Calculated properties

At the LDA on rescaled PBEsol geometries level, the open [11-2] step on the (111) surface of rhodium (Fm-3m) (no reconstruction, monolayer-high, from the (354) vicinal surface with 10.7 Å wide terraces) (remark: the same calculation in r2SCAN+rVV10 missed its lab check) shows an energy to form one repeat length of step edge of 1144 meV and a step formation energy β per unit length of 248.9 meV/Å.
At the RPBE//rev-vdW-DF2 level, the bond scission of adsorbed AlH(CH3)2Cl that gives AlH(CH3)Cl* and CH3* on the Al-terminated (110) surface of Al3Ti (remark: this method puts whole depositions too far uphill) shows a reaction energy for separately adsorbed reactants and products of -0.29 eV.
According to r2SCAN+rVV10, the reaction toluidine → C7H8N* + H* (by N-H scission, opening one of the surface's Si-O bonds; toluidine = p-toluidine) on methylated amorphous SiO2 as a model for SiOCH, with 2.8 Si–CH3 nm⁻² and 1.4 OH nm⁻² (surface cell area 1.45 nm²) (remark: not checked against measurements; one patch of a glass that a learned potential made; the slab may have a lower form) has a reaction energy with the products still adsorbed, referenced to the separated reactants of 0.47 eV.
According to PBEsol on rescaled r2SCAN geometries, a free-standing 0.31 nm thick (111) film of CoSi2 (Fm-3m) (3 atomic layers, both faces Si-terminated and cut 0.77 Å above the next Co layer, 300 K, current along [10-1]) (remark: not checked against measurements) has a ballistic conductance per unit width of 4.42 G₀/nm, a ballistic conductance per unit cross-sectional area of 1.12 ×10¹⁵ S/m², a ballistic conductance per unit area normalised by its bulk value of 1.39 and a CRTA conductivity divided by the bulk value at identical τ of 1.49.
According to ωB97M-V//ωB97X-D3(BJ), Mg(O2CH)⁻ formation through loss of neutral O2CH in DEA to gaseous Mg(O2CH)2 (remark: not checked against measurements) has a 0 K thermochemical threshold energy of 4.62 eV.
According to ωB97M-V//ωB97X-D3(BJ), the reaction RuOBr(g) + e⁻ → RuBr⁺(g) + O⁻(g) + e⁻ (remark: not checked against measurements; a ground state's spin is unsure) has a 0 K thermochemical threshold energy of 11.08 eV.
At the ωB97M(2)//PBE0-D3(BJ) level, the gas-phase reaction SiI3OC(CH3)(CHC(CH3)(O)) → SiIOC(CH3)(CHC(CH3)(O)) + I2 (remark: not checked against measurements) shows a ΔH_rxn at 298 K of 186.0 kJ mol⁻¹.
According to PBEsol on r2SCAN geometries, 1/3[2-1-10](0001) slip in zirconium (P63/mmc) (remark: not checked against measurements; the true top may lie between two points) has an unstable stacking-fault energy, also relaxed sideways of 249 mJ/m².
According to r2SCAN + harmonic transition-state theory, a threefold-coordinated Ge atom with one dangling bond and three O neighbours, near the interface between GeO2 and Ge(001) (3.7 Å into the amorphous GeO2 from interface 2, total charge 0, reaction: Ge-H + H2O → Ge-OH + H2) (remark: one path at one site in one model; the products have a lower arrangement; only H's modes are counted; no tunnelling; not checked against measurements) has a kinetic isotope effect on the reverse rate constant, k_H/k_D, at 125 °C of 2.1 and a kinetic isotope effect on the reverse rate constant, k_H/k_D, at 400 °C of 2.0.
At the r2SCAN on r2SCAN+rVV10 geometries level, an N atom (in Cl3H3MoN2; bonded to 2 H and N; accepting an H bond from N, donating an H bond to Cl) of the adsorbed product of the step N-MoCl4* + N2H4 → N-MoCl3(NHNH2)* + HCl (earlier: MoCl5 binds at N-H and loses Cl as HCl) on β-Si3N4 (0001) facet functionalized with NH2 at 6.0/nm² and NH at 6.0/nm² (coverage = 0.67/nm2) (remark: the product may have lower forms) shows a ground-state Bader charge of N of -0.80 e, a Bader charge on core-ionised N, counting the hole's positive charge of -0.94 e and a Bader electrons gained by the adsorbate upon core-hole creation (overestimates the charge transfer) of 0.21.
According to ωB97M-V/SMD//B3LYP-D4, the cleavage of the Si–N bond of the silicon nitride cluster model Si(NHSiH3)2(OH)-NHSiH3 by H3PO4 in aqueous solution (3 additional explicit water molecules, 1 M etchant, associative mechanism) (remark: this method missed its lab check; the vibrations don't confirm a saddle; ωB97M-V's Si-N barriers are far below those from measured etch rates) has a gas-phase electronic contribution to the activation free energy at 25 °C of -124.2 kJ mol⁻¹, a continuum solvation contribution to ΔG‡ at 25 °C of 85.5 kJ mol⁻¹, a zero-point vibrational energy (ZPVE) contribution to the Gibbs energy of activation at 25 °C of 17.8 kJ mol⁻¹, a thermal contribution to the activation enthalpy (excluding zero-point energy) at 25 °C of -4.7 kJ mol⁻¹ and an entropic component of the activation free energy (−TΔS, 25 °C) of 68.7 kJ mol⁻¹.
According to vdW-DF2, EtI adsorbed on bare θ-TaN(0001), ending in Ta (coverage 1.12 per nm², reacted: split into C2H4 (on Ta), I (on Ta) and H (on Ta), 1 C-H and 1 I-C bonds opened) (remark: the same calculation in r2SCAN+rVV10 missed its lab check; the surface is metastable, as it has a lower form; other products may be lower) has a reactive adsorption energy from the gas (negative if exothermic) of -4.06 eV.
At the HSE06 on r2SCAN geometries level, an In atom (neighbours O at 2.09, 2.15, 2.24, 2.26, 2.37 and 2.38 Å; nearest metal Ga at 3.11 Å; 5.3 Å from the defect) at an O vacancy (charge +1; the missing O was bonded to 1 In and 2 Ga; nearest metals Ga at 1.7 Å, Ga at 1.9 Å, In at 2.6 Å, Ga at 3.1 Å and Zn at 3.4 Å) in amorphous 2:1:2 indium-gallium-zinc oxide (remark: a learned potential made the glass; this form is never the stable one in HSE06) shows a s-orbital spin population in the atom's PAW sphere of 0.002 electrons, a n_p↑ − n_p↓ within the atomic PAW sphere of 0.001 electrons and a d spin density integrated over the atom's PAW sphere of 0.000 electrons.
At the DD-r2SCAN level, a C atom occupying an O lattice site in monoclinic gallium oxide (at the O site with 3 Ga neighbors (average distance 1.91 Å), spin moment 1 μB in the +3 charge state and 0 μB in the +2 charge state, with the +2 charge state in a metastable structure) (remark: it has rearranged away from the named sites; one charge is never the lowest (negative U)) shows a ΔQ (+3/+2) of 4.31 amu^½ Å and a maximum displacement of any atom between the q = +3 and q = +2 geometries of 0.34 Å.
At the r2SCAN+rVV10 level, a freestanding TiO2 thin film with (110) surfaces and 2 cation layers derived from the orthorhombic α-PbO2-type structure (Pbcn) (indices in the a, b, c = 4.5, 5.5, 4.9 Å setting, adsorbate-free) (remark: the same calculation in HSE06 missed its lab check; the k-mesh can miss a band edge) shows an average bulk-referenced IP of the two surfaces of 7.28 eV.
At the r2SCAN+rVV10 level, the reaction HF(g) → HF(surface, split or whole) on fluorinated α-Al2O3(0001), with 15.3 bridging F per nm², after adsorbing 2.9 HF per nm² (1.37 nm² cell) (remark: not checked against measurements; a rebuilt layer, which a real surface needn't reach) shows an integral reaction energy at this coverage, averaged from zero coverage of -0.64 eV and an average ΔE of reaction over the coverage range from 1.5 per nm² to the present coverage of -0.73 eV.